At the r2SCAN level, ordered Li4Sn0.5Si0.5 [P4/m] (element: Li) shows an E_b of the most loosely bound Li atom of 0.59 eV, a Li extraction potential at the weakest-binding occupied site of 0.59 V, a decrease in cell volume on removing the least strongly bound Li atom of 6.6 Å^3 and a change in total magnetic moment of the cell on removing one Li atom of 0.00 μ_B.
According to r2SCAN, Li2NiGe [F-43m] (element: Li) has an E_b of the most loosely bound Li atom of 0.97 eV, a Li extraction potential at the weakest-binding occupied site of 0.97 V, a decrease in cell volume on removing the least strongly bound Li atom of 5.1 Å^3 and a change in total magnetic moment of the cell on removing one Li atom of 0.00 μ_B.